{"formula": "the first transition state in the aqueous cleavage of the Si-O bond of Si(CH3)2(OH)-OSi(OH)3 (a cluster model of a low-k organosilicate) by HF with H3PO4", "case": "3 further explicit waters, etchant at 1 mol/L, its parts already together, associative path; at this point: Si-F forms and 3 H transfers", "xc": "ωB97M-V/SMD//B3LYP-D4", "bond order (Wiberg) of the Si–O linkage to the departing fragment": 0.72, "central Si atomic charge (IAO) [e]": 1.69, "IAO partial charge of the leaving oxygen atom [e]": -1.00, "WBI of the forming Si–F bond": 0.15}
{"formula": "amorphous In-Ga-Zn oxide (In:Ga:Zn = 1:3:6)", "case": "Ga atom (bonded to 4 O at 1.84 to 1.89 Å), defect-free, quenched sample 5", "xc": "r2SCAN with semicore states", "remark": "such values missed their lab check; a learned potential made the glass", "⁷¹Ga QCC (C_Q) [MHz]": 23.1}
{"formula": "orthorhombic HfO₂", "sg": "Pca2₁, no. 29", "case": "complex formed by aluminum replacing hafnium and fluorine replacing oxygen (Al_Hf–F_O), charge +1, spin 1/2, on the O site with 3 Hf at a mean 2.10 Å, about C1 symmetry, nucleus: Al with 5 O at 1.88 to 1.98 Å, part of the defect, 1.89 Å from the atom with the most spin", "xc": "PBEsol on HSE06 geometries", "remark": "a lower, rearranged state exists; the electron may be partly the host's own", "²⁷Al CQ [MHz]": 10.9, "integrated spin magnetization in the atom's Voronoi volume [electrons]": -0.008}
{"formula": "hydroxylated monoclinic ZrO₂ (1̄11) facet with 4.5 μ-OH groups per nm²", "case": "C atom (in C7H11NZr; bonded to 3 H and N; one of 2 alike) of the adsorbed product of the step O-H* + O-Zr(C5H5)(NMe2)2* → (O)2Zr(C5H5)(NMe2)* + HNMe2 (earlier: ZrCp(NMe2)3 binds at O-H and loses NMe2 as HNMe2), 0.75 nm⁻² coverage", "xc": "r2SCAN on r2SCAN+rVV10 geometries", "remark": "the product may have lower forms", "initial-state Bader charge of C (no core hole) [e]": 0.31, "atoms-in-molecules (AIM) charge on C with the core vacancy present and its charge counted [e]": -0.79, "Bader electrons gained by the adsorbate upon core-hole creation (overestimates the charge transfer)": 0.17, "CLS_max − CLS_min for C 1s over like atoms (initial state) [eV]": 0.31}
{"formula": "H_i near the SiO₂/GaN interfaces (polar faces of GaN)", "case": "a-SiO₂ on Ga-face GaN(0001), interface 1, 1.8 Å into the a-SiO₂, 1 O neighbours for q = +1, 1 Si for q = -1", "xc": "TASK", "remark": "one site in one model; includes a wider rearrangement of the stack; the H stays a proton, with its electrons on the stack's own atoms; its depth differs with its charge; the same calculation in HSE06 missed its lab check", "effective U for charge state 0 [eV]": -2.01}
{"formula": "W(CO)₆ adsorbed on the bare (111) facet of Ni", "case": "non-dissociative adsorption, θ = 1.20 nm⁻²", "xc": "r2SCAN+rVV10", "remark": "this method missed its lab check; at best metastable, as a reacted form is lower in r2SCAN+rVV10", "adsorption energy, negative when adsorption is favourable [eV]": -2.77}
{"formula": "reaction Co(Me-amd)2* → Co(CH3NC(CH2)NCH3)(Me-amd)* + H* on Si-terminated CoSi2(111) precovered with 8.1 H per nm²", "case": "1.49 nm² cell, Me-amd: N,N'-dimethylacetamidinate", "xc": "harmonic transition-state theory on rev-vdW-DF2", "remark": "this method missed its lab check on clean surfaces' barriers; the layer has a lower arrangement that the search missed; may be too fast, as any rise to the separated fragments isn't counted", "log10 of the reactive uptake coefficient at 300 °C, excluding site blocking by the layer": 0.0}
{"formula": "ZnO", "case": "complex formed by copper replacing zinc and gallium replacing zinc (Cu_Zn–Ga_Zn), charge 0, atom: Ga with 4 O at 1.83 to 1.89 Å, part of the defect", "xc": "r²SCAN", "ground-state partial charge on gallium from Bader analysis [e]": 1.85}
{"formula": "orthorhombic LiIr₃", "sg": "Imm2, no. 44", "case": "monocrystalline with (101) top facet, current flow in the plane of that facet and normal to [111̄], zero surface specularity", "xc": "r2SCAN + a Boltzmann size-effect model", "remark": "not checked against measurements; its bulk resistivity comes from a calculation that missed its lab check", "resistivity of a 5 nm wide square wire at 295 K [μΩ cm]": 35.7, "resistivity of a 10 nm wide square wire at 295 K [μΩ cm]": 26.3, "resistivity of a 20 nm wide square wire at 295 K [μΩ cm]": 21.6}
{"formula": "low-cristobalite SiO₂(101) covered with OCH₃ at an areal density of 4.9 nm⁻²", "case": "N atom (in C6H6N; bonded to H and C, and to C of the surface; accepting an H bond from O, donating an H bond to O) of reacted aniline (split into C7H9N (with CH3 from the slab, with no bond to the surface) and H (on O)), 0.61 nm⁻² coverage", "xc": "r2SCAN on r2SCAN+rVV10 geometries", "remark": "other products may be lower", "initial-state Bader charge of N (no core hole) [e]": -1.25, "atoms-in-molecules (AIM) charge on N with the core vacancy present and its charge counted [e]": -1.24, "Bader electrons gained by the adsorbate upon core-hole creation (overestimates the charge transfer)": 0.37}
{"formula": "fluorinated α-phase Al₂O₃(0001) with 15.3 F per square nanometre", "case": "reaction Al(SCH3)* + F* + CH3SH(g) → Al(SCH3)2* + HF(g) at a top Al atom (originally bonded to 3 O and 3 F), lateral cell area of 1.37 nm²", "xc": "RPBE//r2SCAN+rVV10", "remark": "not checked against measurements; a state may be metastable", "energy of reaction for ligand uptake [eV]": 2.39}
{"formula": "cubic BN", "case": "complex formed by magnesium replacing boron and a vacancy on the boron sublattice (Mg_B–V_B), charge -1, spin 1/2, about C1 symmetry, nucleus: N with 3 B at 1.51 to 1.53 Å, with the most spin", "xc": "r2SCAN on HSE06 geometries", "remark": "the ground state is unsure; in a test radical the isotropic part was over 25% off the all-electron value", "¹⁴N isotropic hyperfine coupling constant [MHz]": 52.3, "¹⁴N anisotropic hyperfine constant b (A∥ = a + 2b) [MHz]": 29.4}